At the G0W0 from r2SCAN level, Cs₃BS₃ in R3̄c (start: r²SCAN, carriers: holes) shows a hole mass by G0W0, in the lightest direction of 3.16 mₑ, a hole mass by G0W0, in the heaviest direction of 23.6 mₑ, a density-of-states mass of the holes by G0W0 of 5.61 mₑ, an assured density-of-states mass of the holes by G0W0 of 5.61 mₑ, a complexity factor of the holes by G0W0 of 1.4 and an assured complexity factor of the holes by G0W0 of 1.4.